First-principles data

Crystal	Symmetry	System	Functional	Computed smallest valence-to-conduction band gap at the same k-point [eV]
InAl$_2$As$_3$ (110)	Cmc2$_1$	12.3 Å film	HSE12s	2.265